Computed values

compound & space group & system & method & remark & surface energy [J/m2] \\
\hline
monoclinic WReON$_{3}$H$_{2}$ & No. 6 & (101) face & r2SCAN+rVV10 & may be polar & 1.99 \\